Crystal, Case, Method, Remark, In 3d core-level binding energy shift relative to the In average in the defect-free film [eV]
a-InGaZnO₄ cooled at a rate of 270 × 10¹² K/s, "In atom (with a share of the trapped electrons; neighbours O at 2.08, 2.11 and 2.21 Å; nearest metal Ga at 2.74 Å; 1.24 Å from the defect) at an O vacancy (charge 0; the missing O was bonded to 1 In, 2 Ga and 1 Zn; nearest metals In at 1.2 Å, Ga at 1.7 Å, Ga at 2.3 Å, Zn at 2.6 Å and In at 3.6 Å)", LAK ΔSCF on r2SCAN geometries, not checked against measurements; a learned potential made the glass, -0.20